Computed values

According to r2SCAN meta-GGA, the (10-10) face of InAuO2 in R-3m (3.8 Å film) has an average nearest-neighbor distance of 2.022 Å, a distance between the top and bottom atomic planes of the slab of 2.790 Å and a shortest interatomic contact of 1.924 Å.
According to DFT (PBEsol), the (100) surface of MgTe3 in P-421m (15.5 Å film) (remark: doubtful: the cells may differ in a second way, such as a distortion that only some of them made, so their differences needn't come from the stated change) has an average nearest-neighbor distance of 2.869 Å, a distance between the top and bottom atomic planes of the slab of 14.40 Å and a shortest interatomic contact of 2.836 Å.